Compound  Symmetry  Theory  Formation energy [eV per atom]
GaSiO3  C2/c, monoclinic  r2SCAN  -2.32